Computed values

Calculations on the etch step CF4(g) → CF3 (on 3 Ti) + F (on 3 Ti) (CF4 breaking its C-F bond) on TiN(111)-Ti termination, bare (0.93 nm² supercell) with rev-vdW-DF2//r²SCAN+rVV10 (remark: not checked against measurements; r2SCAN+rVV10's magnetism here may be an artefact) yield a transition-state energy relative to the separated reactants of 0.40 eV. Calculations on the etch step (*Si)3Si• + PF5(g) → (*Si)3SiF + PF4(g) (the dangling bond taking F from PF5) on Si(111) with every top Si atom bearing a single F (1.15 nm² supercell) with HSE06-D3(BJ)//r²SCAN+rVV10 with a ωB97M-V cluster correction (remark: r2SCAN+rVV10 missed its lab check on barriers; a structure isn't fully relaxed; semilocal DFT tends to lower or remove radicals' barriers) yield a transition-state energy relative to the separated reactants of 0.85 eV. With r²SCAN on r²SCAN+rVV10 geometries, we obtain for the reaction As-Se + HF → As-F + H-Se of one molecule with one As-Se bond in non-crystalline As2Se3 (minimum from a search over such bonds) (remark: barely checked against measurements; a learned potential made the glass; probably about 0.2 eV too low, to judge by coupled cluster on molecules) an energy of the transition state with respect to the separated reactants (free molecule and glass) of 0.63 eV. With rev-vdW-DF2//r²SCAN+rVV10, we obtain for the etch step (*N)2(*NH)Si(CF3) + HF(g) + H2O(g) → (*N)2SiF(CF3) + *NH2 + H2O(g) (HF breaking the Si-N back bond (to *NH), with H2O as the proton's relay) on β-Si3N4(0001) surface with 6.0 NH2 groups and 6.0 NH groups per nm² (cell area 1.50 nm²) (remark: r2SCAN+rVV10 missed its lab check on barriers; a lower path may exist; the path runs on past a lower adduct) a transition-state energy relative to the separated reactants of 0.91 eV and a backward barrier from a reaction intermediate of 1.19 eV. Calculations on the reaction Sn-O + H2O → Sn-OH + H-O of one molecule with one Sn-O bond in non-crystalline SnO2 (minimum from a search over such bonds) with r²SCAN on r²SCAN+rVV10 geometries (remark: barely checked against measurements; a learned potential made the glass; probably about 0.2 eV too low, to judge by coupled cluster on molecules; the search is unsure in glasses with a metal; the molecule may have easier ways to react; the attacked bond doesn't fully break) yield an energy of the transition state with respect to the separated reactants (free molecule and glass) of -0.50 eV. Calculations on the reaction Si-O + NH3 → Si-NH2 + H-O of one molecule with one Si-O bond in densified amorphous SiO2 (mean over 3 typical bonds) with r²SCAN+rVV10 (remark: barely checked against measurements; the glass is a bond-switching model; probably about 0.2 eV too low, to judge by coupled cluster on molecules; at some sites the attacked bond doesn't fully break; at some sites a higher saddle may lie on the way) yield an energy of the transition state with respect to the separated reactants (free molecule and glass) of 2.35 eV. With RPBE//r²SCAN+rVV10, we obtain for the etch step I(g) → I (on its neighbour Ge), with the surface's Ge-Ge (the named bond) parted, which frees GeI3 (the first reaction of I• near the Ge-Ge back bond of (*Ge)GeI3) on Ge(111) with every top Ge atom bearing a single H (1.25 nm² supercell) (remark: r2SCAN+rVV10 missed its lab check on barriers; a barrierless path may exist; a lower path may exist; another bond may react more easily; semilocal DFT tends to lower or remove radicals' barriers; without the halogen atom's spin-orbit coupling) a transition-state energy relative to the separated reactants of 0.44 eV. Calculations on the reaction Si-CH3 + H2S → Si-SH + CH4 of one molecule with one Si-CH3 bond in porous low-k organosilicate glass (SiCOH) with two methyl groups per three Si atoms (simulated as Si27C18O45H54) (at one 1.84 Å bond picked as typical, with the attacked Si bonded to O at 1.62, O at 1.62, O at 1.64 and C at 1.84 Å, and the leaving C to H at 1.09, H at 1.09, H at 1.10 and Si at 1.84 Å at angles of 111°, 111° and 111° to the bond) with r²SCAN+rVV10 (remark: barely checked against measurements; the glass is a bond-switching model; probably about 0.2 eV too low, to judge by coupled cluster on molecules) yield an energy of the transition state with respect to the separated reactants (free molecule and glass) of 2.21 eV and a reaction barrier measured from the molecule's most stable state beside the bond of 2.54 eV. Calculations on the reaction Ge-Se + NH3 → Ge-NH2 + H-Se of one molecule with one Ge-Se bond in non-crystalline GeSe (site selected as typical, Ge–Se distance 2.4 Å, first shell of 4 Se for the attacked Ge and 2 Ge for the leaving Se, Ge–Se–Ge = 98°) with rev-vdW-DF2 on r²SCAN+rVV10 geometries (remark: barely checked against measurements; a learned potential made the glass; probably about 0.2 eV too low, to judge by coupled cluster on molecules; a higher saddle may lie on the way) yield an energy of the transition state with respect to the separated reactants (free molecule and glass) of 1.67 eV. Calculations on the reaction B-O + H2 → B-H + H-O of one molecule with one B-O bond in borosilicate glass with four B to 15 Si (modelled as Si30B8O72) (at one 1.37 Å bond picked for a low transition state, with the attacked B bonded to 3 O, and the leaving O to 1 B and 1 Si at an angle of 125° to the bond) with r²SCAN on r²SCAN+rVV10 geometries (remark: barely checked against measurements; the glass is a bond-switching model; probably about 0.2 eV too low, to judge by coupled cluster on molecules; the attacked bond doesn't fully break) yield an energy of the transition state with respect to the separated reactants (free molecule and glass) of 1.94 eV and a reaction barrier measured from the molecule's most stable state beside the bond of 1.93 eV. With rev-vdW-DF2 on r²SCAN+rVV10 geometries, we obtain for the reaction La-O + H2 → La-H + H-O of one molecule with one La-O bond in amorphous LaAlO3 (at one 2.68 Å bond picked as typical, with the attacked La bonded to 6 O, and the leaving O to 1 Al and 3 La at angles of 92°, 100° and 141° to the bond) (remark: barely checked against measurements; a learned potential made the glass; other bonds change too; probably about 0.2 eV too low, to judge by coupled cluster on molecules; the search is unsure in glasses with a metal; the attacked bond doesn't fully break) an energy of the transition state with respect to the separated reactants (free molecule and glass) of 2.13 eV and a reaction barrier measured from the molecule's most stable state beside the bond of 1.19 eV. Calculations on the reaction Si-H + HCl → Si-Cl + H2 of one molecule with one Si-H bond in amorphous Si46N32C26H28 (SiCN:H, [H] = 21 at.%) (one representative site: d(Si–H) = 1.49 Å, attacked Si neighbors 1 H + 1 N + 2 C, leaving H neighbors 1 Si) with r²SCAN+rVV10 (remark: barely checked against measurements; the glass is a bond-switching model; other bonds change too; this glass's gap and easiest reactions may be those of defects; probably about 0.2 eV too low, to judge by coupled cluster on molecules) yield an energy of the transition state with respect to the separated reactants (free molecule and glass) of 1.25 eV and a reaction barrier measured from the molecule's most stable state beside the bond of 0.54 eV. With rev-vdW-DF2 on r²SCAN+rVV10 geometries, we obtain for the reaction Si-C + CH3OH → Si-OCH3 + H-C of one molecule with one Si-C bond in Si40C44H60 model of a-SiC:H at 42 at% H (at one 1.88 Å bond chosen for a low-lying TS, where the attacked Si has 4 C neighbors and the leaving C has 4 Si, at 85°, 119° and 137° to the bond) (remark: barely checked against measurements; the glass is a bond-switching model; other bonds change too; probably about 0.2 eV too low, to judge by coupled cluster on molecules; the attacked bond doesn't fully break) an energy of the transition state with respect to the separated reactants (free molecule and glass) of 1.07 eV and a reaction barrier measured from the molecule's most stable state beside the bond of 1.22 eV. With rev-vdW-DF2 on r²SCAN+rVV10 geometries, we obtain for the reaction Te-O + NH3 → Te-NH2 + H-O of one molecule with one Te-O bond in non-crystalline TeO2 (site selected for a low-lying product state, Te–O distance 2.12 Å, first shell of 4 O for the attacked Te and 2 Te for the leaving O, Te–O–Te = 141°) (remark: barely checked against measurements; a learned potential made the glass; probably about 0.2 eV too low, to judge by coupled cluster on molecules; the highest of 2 saddles) an energy of the transition state with respect to the separated reactants (free molecule and glass) of 1.09 eV. With r²SCAN on r²SCAN+rVV10 geometries, we obtain for the reaction Si-O + H2 → Si-H + H-O of one molecule with one Si-O bond in non-crystalline Al2SiO5 (site selected as typical, Si–O distance 1.61 Å, first shell of 4 O for the attacked Si and 2 Si for the leaving O, Si–O–Si = 144°) (remark: barely checked against measurements; a learned potential made the glass; other bonds change too; probably about 0.2 eV too low, to judge by coupled cluster on molecules; the search is unsure in glasses with a metal) an energy of the transition state with respect to the separated reactants (free molecule and glass) of 2.77 eV and a reaction barrier measured from the molecule's most stable state beside the bond of 2.81 eV. Calculations on the reaction Hf-O + NH3 → Hf-NH2 + H-O of one molecule with one Hf-O bond in non-crystalline HfAl2O5 (minimum from a search over such bonds) with rev-vdW-DF2 on r²SCAN+rVV10 geometries (remark: barely checked against measurements; a learned potential made the glass; probably about 0.2 eV too low, to judge by coupled cluster on molecules; the search is unsure in glasses with a metal; the molecule may have easier ways to react; the attacked bond doesn't fully break; a higher saddle may lie on the way) yield an energy of the transition state with respect to the separated reactants (free molecule and glass) of 0.03 eV. Calculations on the reaction Si-O + NH3 → Si-NH2 + H-O of one molecule with one Si-O bond in amorphous Zn2SiO4 (at one 1.63 Å bond picked as typical, with the attacked Si bonded to 4 O, and the leaving O to 1 Si and 2 Zn at angles of 124° and 129° to the bond) with rev-vdW-DF2 on r²SCAN+rVV10 geometries (remark: barely checked against measurements; a learned potential made the glass; other bonds change too; probably about 0.2 eV too low, to judge by coupled cluster on molecules; the search is unsure in glasses with a metal; the attacked bond doesn't fully break; counted from a lower form of the glass) yield an energy of the transition state with respect to the separated reactants (free molecule and glass) of 1.73 eV. Calculations on the reaction Si-O + HCl → Si-Cl + H-O of one molecule with one Si-O bond in a-SiOₓ (x = 1.5, Si44O66 model) (mean of representative bonds, n = 2) with r²SCAN+rVV10 (remark: barely checked against measurements; the glass is a bond-switching model; probably about 0.2 eV too low, to judge by coupled cluster on molecules; at some sites the attacked bond doesn't fully break) yield an energy of the transition state with respect to the separated reactants (free molecule and glass) of 1.38 eV and a reaction barrier measured from the molecule's most stable state beside the bond of 1.38 eV. Calculations on the reaction P=O + HCl → P(Cl)-OH of one molecule with one P=O bond in phosphosilicate glass with one P to eight Si (modelled as Si32P4O74) (lowest found in a search over such bonds) with r²SCAN on r²SCAN+rVV10 geometries (remark: barely checked against measurements; the glass is a bond-switching model; probably about 0.2 eV too low, to judge by coupled cluster on molecules) yield an energy of the transition state with respect to the separated reactants (free molecule and glass) of 1.04 eV. Calculations on the reaction S-S + CH3OH → S-OCH3 + H-S of one molecule with one S-S bond in amorphous GeS2 (at one 2.06 Å bond picked as typical, with the attacked S bonded to 1 S and 1 Ge, and the leaving S to 2 S at an angle of 107° to the bond) with r²SCAN on r²SCAN+rVV10 geometries (remark: barely checked against measurements; a learned potential made the glass; probably about 0.2 eV too low, to judge by coupled cluster on molecules) yield an energy of the transition state with respect to the separated reactants (free molecule and glass) of 3.29 eV and a reaction barrier measured from the molecule's most stable state beside the bond of 3.48 eV. Calculations on the reaction Si-O + CH3OH → Si-OCH3 + H-O of one molecule with one Si-O bond in low-k organosilicate glass (SiCOH) with a 1:3 CH3:Si ratio (Si30C10O55H30 supercell) (site selected as typical, Si–O distance 1.6 Å, first shell of 4 O for the attacked Si and 2 Si for the leaving O, Si–O–Si = 147°) with rev-vdW-DF2 on r²SCAN+rVV10 geometries (remark: barely checked against measurements; the glass is a bond-switching model; probably about 0.2 eV too low, to judge by coupled cluster on molecules; leaves out any barrier to the bond's final parting) yield an energy of the transition state with respect to the separated reactants (free molecule and glass) of 1.54 eV and a reaction barrier measured from the molecule's most stable state beside the bond of 1.82 eV. With r²SCAN on r²SCAN+rVV10 geometries, we obtain for the reaction Si-O + HCl → Si-Cl + H-O of one molecule with one Si-O bond in SiOCN (amorphous, 11 at% H, model formula Si40O40N18C10H14) (mean of representative bonds, n = 3) (remark: barely checked against measurements; the glass is a bond-switching model; probably about 0.2 eV too low, to judge by coupled cluster on molecules; many such bonds gave no path; at some sites the attacked bond doesn't fully break; at some sites a higher saddle may lie on the way) an energy of the transition state with respect to the separated reactants (free molecule and glass) of 2.12 eV and a reaction barrier measured from the molecule's most stable state beside the bond of 2.02 eV. Calculations on the reaction Si-Si + HBr → Si-Br + H-Si of one molecule with one Si-Si bond in amorphous H12Si108 (a-Si:H, 10 at.% H) (one bond chosen as typical (2.29 Å), attacked Si coordinated by 1 H and 3 Si, leaving Si by 4 Si, angles to the bond 103°, 113°, 123°) with rev-vdW-DF2 on r²SCAN+rVV10 geometries (remark: barely checked against measurements; a learned potential made the glass; some cells of the glass have a lower form; probably about 0.2 eV too low, to judge by coupled cluster on molecules; the attacked bond doesn't fully break) yield an energy of the transition state with respect to the separated reactants (free molecule and glass) of 1.01 eV. With rev-vdW-DF2 on r²SCAN+rVV10 geometries, we obtain for the reaction Si-O + H2S → Si-SH + H-O of one molecule with one Si-O bond in non-crystalline HfSiO4 (for cleavage of an individual 1.63 Å Si–O bond chosen for a low-lying transition state, target Si bearing 4 O, departing O shared by 1 Si and 1 Hf, bridging angle 121°) (remark: barely checked against measurements; a learned potential made the glass; other bonds change too; probably about 0.2 eV too low, to judge by coupled cluster on molecules; the search is unsure in glasses with a metal; the highest of 2 saddles) an energy of the transition state with respect to the separated reactants (free molecule and glass) of 0.83 eV. Calculations on the reaction Si-C + CH3OH → Si-OCH3 + H-C of one molecule with one Si-C bond in SiBCN (amorphous, 8 at% H, model formula Si28B24N54C8H10) (mean of representative bonds, n = 3) with rev-vdW-DF2 on r²SCAN+rVV10 geometries (remark: barely checked against measurements; the glass is a bond-switching model; this glass's gap and easiest reactions may be those of defects; probably about 0.2 eV too low, to judge by coupled cluster on molecules; many such bonds gave no path; at some sites the attacked bond doesn't fully break) yield an energy of the transition state with respect to the separated reactants (free molecule and glass) of 3.69 eV. With HSE06-D3(BJ)//r²SCAN+rVV10, we obtain for the reaction O-H* + AlMe3 → O-AlMe2* + CH4 (first ligand exchange) on GaN(0001), with OH on three in four of the top Ga atoms and H2O on the rest (1.05 nm² cell) (remark: r2SCAN+rVV10 missed its lab check on barriers; the polar slab has an unscreened field) a transition-state energy relative to the separated reactants of -0.98 eV and a ΔE‡_rev (adsorbed products) of 2.05 eV. Calculations on the reaction Ge-Se + HCl → Ge-Cl + H-Se of one molecule with one Ge-Se bond in non-crystalline GeSe2 (for cleavage of one 2.44 Å bond selected for a low transition-state energy, where the attacked Ge has 2 Se neighbors and the departing Se has 2 Ge neighbors, with an Ge–Se–Ge angle of 94°) with r²SCAN on r²SCAN+rVV10 geometries (remark: barely checked against measurements; a learned potential made the glass; probably about 0.2 eV too low, to judge by coupled cluster on molecules; the attacked bond doesn't fully break) yield an energy of the transition state with respect to the separated reactants (free molecule and glass) of 0.62 eV and a reaction barrier measured from the molecule's most stable state beside the bond of 0.52 eV. Calculations on the reaction La-O + NH3 → La-NH2 + H-O of one molecule with one La-O bond in amorphous La2Hf2O7 (at one 2.57 Å bond picked as typical, with the attacked La bonded to 6 O, and the leaving O to 4 La at angles of 97°, 98° and 146° to the bond) with rev-vdW-DF2 on r²SCAN+rVV10 geometries (remark: barely checked against measurements; a learned potential made the glass; other bonds change too; probably about 0.2 eV too low, to judge by coupled cluster on molecules; the search is unsure in glasses with a metal; the attacked bond doesn't fully break; a higher saddle may lie on the way) yield an energy of the transition state with respect to the separated reactants (free molecule and glass) of 1.93 eV. With PBE0-D3(BJ) on r²SCAN+rVV10 geometries, we obtain for the reaction W-O + H2 → W-H + H-O of one molecule with one W-O bond in non-crystalline WO3 (typical W–O site, d = 1.69 Å, attacked W coordinated by 5 O, leaving O coordinated by 1 W) (remark: barely checked against measurements; a learned potential made the glass; its cells are open ones, with large voids; probably about 0.2 eV too low, to judge by coupled cluster on molecules; the search is unsure in glasses with a metal; reducing the cations instead may be far more favourable; the attacked bond doesn't fully break) an energy of the transition state with respect to the separated reactants (free molecule and glass) of 1.87 eV and a reaction barrier measured from the molecule's most stable state beside the bond of 1.95 eV. With rev-vdW-DF2 on r²SCAN+rVV10 geometries, we obtain for the reaction Si-O + H2S → Si-SH + H-O of one molecule with one Si-O bond in amorphous organosilicate dielectric (SiCOH) with a CH2 bridge fraction of 0.25 (model composition Si32C16O48H32) (scissile bond of 1.64 Å chosen to give a low-energy transition structure, attacked Si center bearing 3 O and 1 C, departing O 2-fold coordinated by Si with a bond angle of 135°) (remark: barely checked against measurements; the glass is a bond-switching model; probably about 0.2 eV too low, to judge by coupled cluster on molecules) an energy of the transition state with respect to the separated reactants (free molecule and glass) of 1.30 eV and a reaction barrier measured from the molecule's most stable state beside the bond of 1.39 eV. Calculations on the reaction Sr-O + NH3 → Sr-NH2 + H-O of one molecule with one Sr-O bond in amorphous SrTiO3 (at one 2.5 Å bond picked as typical, with the attacked Sr bonded to 8 O, and the leaving O to 1 Ti and 4 Sr at angles of 87°, 95°, 104° and 105° to the bond) with r²SCAN+rVV10 (remark: barely checked against measurements; a learned potential made the glass; other bonds change too; probably about 0.2 eV too low, to judge by coupled cluster on molecules; the search is unsure in glasses with a metal; the attacked bond doesn't fully break) yield an energy of the transition state with respect to the separated reactants (free molecule and glass) of 1.73 eV. With r²SCAN+rVV10, we obtain for the reaction Zn-O + H2S → Zn-SH + H-O of one molecule with one Zn-O bond in non-crystalline InGaZnO4 (one representative 1.92 Å Zn–O bond, attacked Zn bonded to 4 O, leaving O bonded to 1 Ga, 1 Zn and 1 In at 110° and 113° to the bond) (remark: barely checked against measurements; a learned potential made the glass; other bonds change too; probably about 0.2 eV too low, to judge by coupled cluster on molecules; the search is unsure in glasses with a metal) an energy of the transition state with respect to the separated reactants (free molecule and glass) of 4.04 eV and a reaction barrier measured from the molecule's most stable state beside the bond of 0.35 eV.